Calculated properties

AuAg2S2 (I4/mmm) by MACE-MPA-0 (machine-learned potential) -> isotropic shear modulus μ (Hill approximation) 9.35 GPa, E_Hill 26.02 GPa, elastic modulus C11 92.25 GPa, elastic modulus C12 64.66 GPa, elastic modulus C13 9.00 GPa, elastic modulus C33 52.22 GPa
V5CrPd2 (P-4m2) by SevenNet-l3i5 (machine-learned potential) -> isotropic shear modulus μ (Hill approximation) 36.67 GPa, E_Hill 103.5 GPa, maximum zone-centre vibrational frequency of the computational cell 251.3 cm^-1, mixing energy relative to Cr3Pd and V3Pd in the Pm-3n structure -25.73 meV per atom, Poisson's ratio νH in the Hill approximation 0.411, aggregate compressional wave velocity VP 5.564 km/s
HfZr6In (P-6m2) by PET-MAD-S 1.6 (machine-learned potential) -> isotropic shear modulus μ (Hill approximation) 12.34 GPa, E_Hill 35.33 GPa, elastic modulus C11 101.8 GPa, elastic modulus C12 98.62 GPa, elastic modulus C13 55.17 GPa, elastic modulus C33 153.3 GPa
HfZr2S5Te (P1) by PET-OMat-S+D3(BJ) (machine-learned potential) -> isotropic shear modulus μ (Hill approximation) 25.53 GPa, E_Hill 61.41 GPa, maximum zone-centre vibrational frequency of the computational cell 313.7 cm^-1, mixing energy relative to Hf3S5Te and Zr3S5Te in the R3 structure 0.186 meV per atom, Poisson's ratio νH in the Hill approximation 0.203